Calculated properties

Calculations on the band of the N-H stretch of hydrogen-bonded NH bonded to two Si (2 modes per cell) at the reacting site after the step N-H* + SiMe2(NMe2)2 → N-SiMe2(NMe2)* + HNMe2 on β-Si$_{3}$N$_{4}$(0001) with NH$_{2}$ and NH coverages of 6.0 and 6.0 nm⁻² (simulation cell of 1.5 nm²) with PBEsol (remark: not checked against measurements; the product may have lower forms) yield an infrared intensity (per cell, field normal to the surface) of 79 km/mol.
With PBEsol, we obtain for the band of the antisymmetric deformation of GeH3 bonded to Si (2 modes per cell) at the reacting site after the step GeH4(g) → GeH3* + H* (at two neighbouring top atoms (bare Si and bare Si)) on otherwise H-covered Si(111) (1.2 nm² cell) (remark: not checked against measurements; the product may have lower forms; rough, from few k-points) an infrared intensity (per cell, summed over both in-plane directions) of 120 km/mol.
Calculations on the band of the bend of OH bonded to Si (the lower in wavenumber of 2 such; one mode per cell) at the reacting site after the step O-H* + SiMe3(NMe2) → O-SiMe2(NMe2)* + CH4 on amorphous SiO$_{2}$ surface model (OH coverage = 4.1 nm⁻²) (simulation cell of 1.5 nm²) with r2SCAN+rVV10 (remark: not checked against measurements; one small patch, and a learned potential made the glass; noisy force constants; the product may have lower forms) yield an infrared intensity (per cell, field normal to the surface) of 9.8 km/mol.